First-principles data

According to LAK on r2SCAN geometries, heavily magnesium-doped 4H-SiC (P6_3mc) with 1.56% silicon-site substitution (7.6×10²⁰ cm⁻³) (periodically repeated neutral dopants, k site coordinated by 4 C, r2SCAN lattice constants of the pristine host, site symmetry 3m, no SOC) (remark: not checked against measurements; another form is close in energy, and other methods may prefer it; the valence band edge is ill-defined) has a minority-spin VB edge shift (doped − undoped), lowest split level of -0.083 eV, a share of the valence-band-edge spectral weight in its lowest-energy split component (minority spin) of 77 %, a doping-induced shift of the second-lowest level of the split valence band edge (minority spin) of 0.535 eV and a share of the valence-band-edge spectral weight in its second-lowest split component (minority spin) of 22 %.
At the LAK on r2SCAN geometries level, Zn-doped 3C-SiC (F-43m) with 3.12% of the C sites substituted (1.5×10²¹ cm⁻³) (neutral dopants arranged periodically, fixed undoped r2SCAN cell, without spin-orbit interaction) (remark: not checked against measurements; the valence band edge is ill-defined) shows an energy shift on doping of the lowest component of the split valence band maximum in the majority-spin channel of -0.277 eV, a spectral wt. (lowest VB-edge sublevel, maj. spin) of 78 %, a ΔE_VBM (doped − undoped, 2nd-lowest sublevel, maj. spin) of 1.487 eV and a 2nd-lowest Ev sublevel spectral weight (majority spin) of 19 %.
At the TASK on r2SCAN geometries level, Zn2SnO4 (P4122) with W on 6.25% of the Zn sites (1.5×10²¹ cm⁻³) (periodic array of neutral dopants, site beside 6 O, at the undoped r2SCAN lattice, site symmetry 2, no spin-orbit coupling) (remark: not checked against measurements) shows an energy shift on doping of the lowest component of the split valence band maximum in the majority-spin channel of -0.454 eV, a spectral wt. (lowest VB-edge sublevel, maj. spin) of 10 %, a ΔE_VBM (doped − undoped, 2nd-lowest sublevel, maj. spin) of -0.092 eV, a 2nd-lowest Ev sublevel spectral weight (majority spin) of 42 %, a doping shift of level 3 (counted upward in energy) of the split VBM, majority spin of 0.005 eV and a majority-spin spectral weight of the third-lowest split valence-band-edge level of 30 %.
According to LAK on r2SCAN geometries, Mn-doped 3C-SiC (F-43m) with 3.12% of the Si sites substituted (1.5×10²¹ cm⁻³) (neutral dopants arranged periodically, fixed undoped r2SCAN cell, without spin-orbit interaction) (remark: not checked against measurements) has an energy shift on doping of the lowest component of the split valence band maximum in the majority-spin channel of -0.179 eV, a spectral wt. (lowest VB-edge sublevel, maj. spin) of 83 %, a ΔE_VBM (doped − undoped, 2nd-lowest sublevel, maj. spin) of 1.529 eV and a 2nd-lowest Ev sublevel spectral weight (majority spin) of 11 %.
According to HSE06 on r2SCAN geometries, SiGe (space group F-43m) doped with Zn to 1.5×10²¹ cm⁻³ (6.25% substitution of Si) (ordered alloy, neutral dopants in a periodic supercell, undoped r2SCAN lattice parameters, without SOC) (remark: not checked against measurements) has a shift caused by doping in the lowest of the levels split from the top of the valence band of -0.841 eV, a spectral weight carried by the lowest component of the split valence band maximum of 15 %, a dopant-induced energy shift of the second-lowest-lying state split from the valence-band edge of 0.442 eV and a Bloch spectral weight of the second level of the split VBM in order of increasing energy of 82 %.
According to HSE06 on r2SCAN geometries, Cl-doped MgZnO2 (Pmc2₁), 6.25% Cl_O, 2.6×10²¹ cm⁻³ (ordered alloy, periodic array of neutral dopants, site beside 2 Mg and 2 Zn, at the undoped r2SCAN lattice, site symmetry m, no spin-orbit coupling) (remark: not checked against measurements; another form is close in energy, and other methods may prefer it) has a shift caused by doping in the lowest of the levels split from the top of the valence band of -0.472 eV, a spectral weight carried by the lowest component of the split valence band maximum of 12 %, a dopant-induced energy shift of the second-lowest-lying state split from the valence-band edge of -0.075 eV and a Bloch spectral weight of the second level of the split VBM in order of increasing energy of 77 %.
At the LAK on r2SCAN geometries level, 4H-SiC (P63mc) with Be on 1.56% of the Si sites (7.6×10²⁰ cm⁻³) (periodic array of neutral dopants, site beside 4 C (hexagonal), at the undoped r2SCAN lattice, site symmetry 3m, no spin-orbit coupling) (remark: not checked against measurements; another form is close in energy, and other methods may prefer it; its carriers are neither clearly free nor bound; the valence band edge is ill-defined) shows a minority-spin VB edge shift (doped − undoped), lowest split level of -0.161 eV, a share of the valence-band-edge spectral weight in its lowest-energy split component (minority spin) of 51 %, a doping-induced shift of the second-lowest level of the split valence band edge (minority spin) of 0.361 eV and a share of the valence-band-edge spectral weight in its second-lowest split component (minority spin) of 48 %.
At the TASK on r2SCAN geometries level, Cd-site-doped CdTe (F-43m) with 4.5×10²⁰ Cu atoms per cm³ (3.12% of that sublattice) (neutral dopant repeated periodically, cell clamped at the dopant-free r2SCAN+rVV10 lattice, SO coupling ignored) (remark: not checked against measurements) shows a minority-spin VB edge shift (doped − undoped), lowest split level of -0.353 eV, a share of the valence-band-edge spectral weight in its lowest-energy split component (minority spin) of 20 %, a doping-induced shift of the second-lowest level of the split valence band edge (minority spin) of 0.177 eV and a share of the valence-band-edge spectral weight in its second-lowest split component (minority spin) of 78 %.
According to LAK on r2SCAN geometries, AlN (P63mc) with Te on 6.25% of the N sites (3.0×10²¹ cm⁻³) (periodic array of neutral dopants, at the undoped r2SCAN lattice, no spin-orbit coupling) (remark: not checked against measurements; the structure may be peculiar to so small a cell) has an energy shift on doping of the lowest component of the split valence band maximum in the majority-spin channel of -0.870 eV, a spectral wt. (lowest VB-edge sublevel, maj. spin) of 35 %, a ΔE_VBM (doped − undoped, 2nd-lowest sublevel, maj. spin) of 0.493 eV and a 2nd-lowest Ev sublevel spectral weight (majority spin) of 56 %.
According to TASK on r2SCAN geometries, Pb-doped 3C-SiC (F-43m, 7.6×10²⁰ cm⁻³, 1.56% of C sites substituted) (neutral dopants arranged periodically, fixed undoped r2SCAN cell, without spin-orbit interaction) (remark: not checked against measurements) has a shift caused by doping in the lowest of the levels split from the top of the valence band of -0.134 eV, a spectral weight carried by the lowest component of the split valence band maximum of 85 %, a dopant-induced energy shift of the second-lowest-lying state split from the valence-band edge of 1.293 eV and a Bloch spectral weight of the second level of the split VBM in order of increasing energy of 11 %.
According to LAK on r2SCAN geometries, Zn2SnO4 (P4122) with Sb on 6.25% of the Sn sites (7.7×10²⁰ cm⁻³) (periodic array of neutral dopants, at the undoped r2SCAN lattice, no spin-orbit coupling) (remark: not checked against measurements) has a shift caused by doping in the lowest of the levels split from the top of the valence band of -0.243 eV, a spectral weight carried by the lowest component of the split valence band maximum of 9 %, a dopant-induced energy shift of the second-lowest-lying state split from the valence-band edge of -0.009 eV and a Bloch spectral weight of the second level of the split VBM in order of increasing energy of 90 %.
At the TASK on r2SCAN geometries level, bulk Ge (Fd-3m) containing O_Ge defects at a site fraction of 0.781% (3.4×10²⁰ cm⁻³) (periodic array of neutral dopants, at the undoped r2SCAN lattice, site symmetry mm2, no spin-orbit coupling, conduction band edge taken at L) (remark: not checked against measurements; another form is close in energy, and other methods may prefer it; its carriers are neither clearly free nor bound; the valence band edge is ill-defined) shows a shift caused by doping in the lowest of the levels split from the top of the valence band of -0.170 eV, a spectral weight carried by the lowest component of the split valence band maximum of 19 %, a dopant-induced energy shift of the second-lowest-lying state split from the valence-band edge of -0.078 eV, a Bloch spectral weight of the second level of the split VBM in order of increasing energy of 31 %, a ΔE on doping of the third-lowest level into which the VB edge splits of -0.009 eV and a share of spectral weight in the third-lowest sublevel of the split VBM of 31 %.